DFT results

Compound; Space group; System; Method; Remark; Equilibrium Ea for Ir-vacancy-assisted diffusion from the ground-state site, Ir-rich [eV]; Activation energy for Ir-vacancy-mediated diffusion at equilibrium under O-rich conditions, referenced to the most stable site [eV]
tetragonal iridium oxide; #136; Pt impurity, Δμi ≤ 0 and vacancy E_f ≥ 0 as the only bounds on the rich limits, no limits from other compounds; r²SCAN; "this method missed its lab check; this route is in doubt"; 8.70; 5.84